Simulation summary

fluorine substituting for oxygen in amorphous Ga2O3 (site mean) was studied in DFT-HSE06 (remark: a learned potential made the glass; not checked against measurements), where its Fermi level, counted upwards from the conduction band minimum, at which the ion takes two electrons and parts into a neutral O vacancy and a distant ion (charge +1) equals -0.11 eV.

fluorine substituting for oxygen in amorphous gallium zinc oxide with Ga:Zn = 1:1 (O site, d(O–Ga) = 1.85, 1.89 Å and d(O–Zn) = 2.12, 2.25 Å in the pristine structure) was studied in HISS (remark: a learned potential made the glass; not checked against measurements; one site in one model), where its Fermi level, counted upwards from the conduction band minimum, at which the ion takes two electrons and parts into a neutral O vacancy and a distant ion (charge +1) equals -0.07 eV.

F on O's site in amorphous InGaZnO4 of low density (5.24 g/cm³) (at an O site originally bonded to Ga at 1.87 Å, In at 2.11 Å, In at 2.15 Å) was studied in HSE06 (relaxed in HSE06) (remark: a learned potential made the glass; not checked against measurements; one site in one model; it settled at another place or with other bonds), where its Fermi level, counted upwards from the conduction band minimum, at which the ion takes two electrons and parts into a neutral O vacancy and a distant ion (charge +1) equals 0.10 eV.

chlorine substituting for oxygen in amorphous gallium zinc oxide with Ga:Zn = 2:1 (O site originally coordinated by two Ga at 1.82 and 1.84 Å and one Zn at 1.95 Å) was studied in DFT-HSE06 (remark: a learned potential made the glass; not checked against measurements; one site in one model), where its Fermi level, counted upwards from the conduction band minimum, at which the ion takes two electrons and parts into a neutral O vacancy and a distant ion (charge +1) equals -0.06 eV.